[DFT-r2SCAN] low-density a-InGaZnO4 model with ρ = 4.75 g·cm⁻³, Zn atom (bonded to 4 O; 2.81 Å from the defect) at an O vacancy (charge +2; the missing O was bonded to 2 In and 1 Zn; nearest metals Zn at 2.4 Å, Zn at 2.8 Å, In at 2.9 Å, Ga at 3.9 Å and Zn at 4.0 Å) (remark: not checked against measurements; a learned potential made the glass; includes a lasting rearrangement of the glass; without the cell's charged background, about 0.2 eV higher per unit of positive charge; with the core hole its sign may differ): initial-state Zn 1s core-level binding energy shift relative to the Zn average in the defect-free film = 0.36 eV, ΔE_B(Zn 1s, initial state) with respect to the same site in the defect-free cell = -0.29 eV
[DFT-r2SCAN] amorphous Ga-Zn oxide (Ga:Zn = 1:5), Zn atom (bonded to 5 O; 3.57 Å from the defect) at an O vacancy holding one H (charge +1; as H on metal; the missing O was bonded to 4 Zn; nearest metals Zn at 1.7 Å, Zn at 2.1 Å, Zn at 2.7 Å, Zn at 2.7 Å and Ga at 3.2 Å) (remark: not checked against measurements; a learned potential made the glass; without the cell's charged background, about 0.2 eV higher per unit of positive charge; with the core hole its sign may differ): initial-state Zn 1s core-level binding energy shift relative to the Zn average in the defect-free film = -0.21 eV, ΔE_B(Zn 1s, initial state) with respect to the same site in the defect-free cell = -0.08 eV
[DFT-r2SCAN] In-Zn-O in the amorphous phase (In:Zn at. ratio 1:5), Zn atom (bonded to 4 O; to 5 O without the defect; 3.71 Å from the defect) at an O vacancy holding one H (charge +1; as H on metal; the missing O was bonded to 4 Zn; nearest metals Zn at 1.8 Å, Zn at 1.8 Å, Zn at 2.4 Å, Zn at 2.9 Å and Zn at 3.1 Å) (remark: not checked against measurements; a learned potential made the glass; without the cell's charged background, about 0.2 eV higher per unit of positive charge; with the core hole its sign may differ): initial-state Zn 1s core-level binding energy shift relative to the Zn average in the defect-free film = -0.20 eV, ΔE_B(Zn 1s, initial state) with respect to the same site in the defect-free cell = 0.15 eV
[DFT-r2SCAN] In-Zn-O in the amorphous phase (In:Zn at. ratio 1:3), Zn atom (bonded to 5 O; 3.41 Å from the defect) at an O vacancy holding one H (charge -1; as H on metal; the missing O was bonded to 1 In and 3 Zn; nearest metals Zn at 1.5 Å, Zn at 1.7 Å, Zn at 1.8 Å, Zn at 2.6 Å and Zn at 2.9 Å) (remark: not checked against measurements; a learned potential made the glass; metals trap two of the electrons, and in HSE06 such forms are almost never as stable as charge +1; without the cell's charged background, about 0.2 eV higher per unit of positive charge; with the core hole its sign may differ): initial-state Zn 1s core-level binding energy shift relative to the Zn average in the defect-free film = -0.16 eV, ΔE_B(Zn 1s, initial state) with respect to the same site in the defect-free cell = 0.05 eV
[DFT-r2SCAN] amorphous In-Ga-Zn-O (In:Ga:Zn = 1:3:2), Zn atom (bonded to 4 O; 3.64 Å from the defect) at interstitial H (charge -1; as H on metal; nearest metals Ga at 1.5 Å, Zn at 2.5 Å, In at 2.5 Å, Ga at 3.0 Å and Zn at 3.4 Å) (remark: not checked against measurements; a learned potential made the glass; usually not the lowest form at this charge; without the cell's charged background, about 0.2 eV higher per unit of positive charge; with the core hole its sign may differ): initial-state Zn 1s core-level binding energy shift relative to the Zn average in the defect-free film = -0.41 eV, ΔE_B(Zn 1s, initial state) with respect to the same site in the defect-free cell = -0.60 eV
[DFT-r2SCAN] amorphous In-Ga-Zn-O (In:Ga:Zn = 3:1:1), Zn atom (bonded to 4 O; 2.98 Å from the defect) at an O vacancy holding one H (charge -1; as H on metal; the missing O was bonded to 2 In and 1 Zn; nearest metals In at 1.6 Å, In at 2.1 Å, In at 2.2 Å, Zn at 2.6 Å and Zn at 3.1 Å) (remark: not checked against measurements; a learned potential made the glass; it may ionize in a larger cell; metals trap two of the electrons, and in HSE06 such forms are almost never as stable as charge +1; without the cell's charged background, about 0.2 eV higher per unit of positive charge; with the core hole its sign may differ): initial-state Zn 1s core-level binding energy shift relative to the Zn average in the defect-free film = -0.12 eV, ΔE_B(Zn 1s, initial state) with respect to the same site in the defect-free cell = 0.05 eV
[DFT-r2SCAN] amorphous In-Ga-Zn oxide (In:Ga:Zn = 1:1:2), Zn atom (bonded to 4 O; 3.99 Å from the defect) at an O vacancy (charge 0; the missing O was bonded to 1 In, 1 Ga and 2 Zn; nearest metals Zn at 1.6 Å, Zn at 1.7 Å, In at 2.1 Å, Ga at 2.9 Å and Ga at 3.7 Å) (remark: not checked against measurements; a learned potential made the glass; includes a lasting rearrangement of the glass; with the core hole its sign may differ): initial-state Zn 1s core-level binding energy shift relative to the Zn average in the defect-free film = -0.06 eV, ΔE_B(Zn 1s, initial state) with respect to the same site in the defect-free cell = 0.19 eV
[DFT-r2SCAN] amorphous In-Ga-Zn-O (In:Ga:Zn = 5:1:6), Zn atom (bonded to 4 O; 2.84 Å from the defect) at interstitial H (charge -1; as a hydroxyl; nearest metals In at 2.6 Å, In at 2.7 Å, In at 2.7 Å, Zn at 2.8 Å and Ga at 2.9 Å) (remark: not checked against measurements; a learned potential made the glass; metals trap two of the electrons, and in HSE06 such forms are almost never as stable as charge +1; includes a lasting rearrangement of the glass; without the cell's charged background, about 0.2 eV higher per unit of positive charge; with the core hole its sign may differ): initial-state Zn 1s core-level binding energy shift relative to the Zn average in the defect-free film = 0.88 eV, ΔE_B(Zn 1s, initial state) with respect to the same site in the defect-free cell = 0.94 eV